Simulation summary

When tetragonal ordered LaPd2As1.5P0.5 [P-4m2] is calculated with r2SCAN, the lattice constant a is 4.447 Å and the lattice constant c is 9.767 Å.
We ran r2SCAN on trigonal ZrHfC [P3m1] and found that its calculated band gap is 0.0 eV.
When a (10-10)-oriented film of Ni3Ti3GeSi2 (~10 Å thick, indexed on the ordered crystal's axes, outermost Si replaced by Sn) is calculated with PBEsol, the mean distance to the nearest neighbour is 2.422 Å, the height between the outermost atoms is 9.944 Å and the distance from a replaced site to the nearest atom of the rest of the film is 2.582 Å.
We ran r2SCAN on monoclinic SnPbSSe [P2/m] and found that its lattice constant a is 7.346 Å, its lattice constant b is 4.242 Å and its lattice constant c is 7.350 Å.
We ran HSE06 on neutral antisite ruthenium on the platinum sublattice in monoclinic Pt2IrRuLa8 [P2/m] (24-atom cell, μ_i = μ_i(pure element)) (remark: doubtful: it includes the strain energy of another functional's geometry) and found that its defect formation energy is 1.6 eV.
When the (10-10) surface of Zr6PdSe2 [P-62m] (6.4 Å film) is calculated with HISS (remark: doubtful: it includes the strain energy of another functional's geometry), the surface energy is 1.4 J/m2.
When tetragonal RhFe4Zr5(101) surface [P4/mmm] (12.4 Å thick film) is calculated with HSE06, the net moment is 0.5 μB/atom.
We ran SevenNet-l3i5 (machine-learned potential) on tetragonal Al3Fe2Ru [P4/mmm] and found that its volume is 12 Å³/atom.
When a neutral oxygen vacancy in scheelite-type VScO4 (24-atom cell, μ_i = μ_i(pure element)) is calculated with HSE06 (remark: doubtful: it includes the strain energy of another functional's geometry), the defect formation energy is 3.4 eV.
When Ta5V2C7 [R-3m] is calculated with r2SCAN, the lattice constant a is 3.113 Å and the lattice constant c is 52.72 Å.
We ran PBEsol+D3 on a two-dimensional crystal of 2H-SnS2 (N = 3 layers) and found that its mean electron mass is 0.37 m_e.
When monoclinic Co2La3Ge4(010) surface [C2/m] (8.3 Å thick film) is calculated with HISS, the density of states within about 0.2 eV of the Fermi level is 0.372 states/eV per atom.
We ran HSE06 on C substituting for S in Zr3N2S [P63/mmc] (1 in 6) and found that its substitution energy is 2.8 eV.
We ran HSE06 on trigonal TlNO2(10-10) surface [P3121] (15.9 Å thick film) (remark: doubtful: the cells may differ in a second way, such as a distortion that only some of them made, so their differences needn't come from the stated change) and found that its ionization energy is 6.0 eV.
We ran LDA on Cl substituting for Se (site 2 of 3) in Hf4S3Se3Te2 [Cm] (1 in 6) and found that its density of states within about 0.4 eV of the Fermi level is 0.274 states/eV per atom.
When tetragonal AlGaSrSe4(100) surface [P4/nbm] (11.5 Å thick film) is calculated with TASK, the ionization energy is 6.4 eV.